DFT results

RhCu [R-3m], lattice fixed to that of PtCu
functional: MS2
remark: doubtful: the cells may be in different spin or electronic states, so their differences needn't come from the stated change
density of states within about 0.2 eV of the Fermi level: 1.131 states/eV per atom
mean Fermi velocity: 3.841 10⁵ m/s

rocksalt InP, -1.5% [111] uniaxial strain
functional: M06-SX
density of states within about 0.2 eV of the Fermi level: 0.370 states/eV per atom
mean Fermi velocity: 8.566 10⁵ m/s
energy relative to the unstrained cell: 1.624 meV/atom
uniaxial stress, positive in tension: -1.302 GPa

Au3Ag2 [C2/m], under 2 GPa
functional: DFT (r2SCAN)
density of states within about 0.2 eV of the Fermi level: 0.247 states/eV per atom

ScAgNiSn [F-43m]
functional: DFT-PBEsol
density of states within about 0.2 eV of the Fermi level: 0.424 states/eV per atom
mean Fermi velocity: 4.437 10⁵ m/s
shear modulus (Hill average): 28.26 GPa
Young's modulus (Hill average): 78.61 GPa
elastic constant C11: 131.6 GPa
elastic constant C12: 114.4 GPa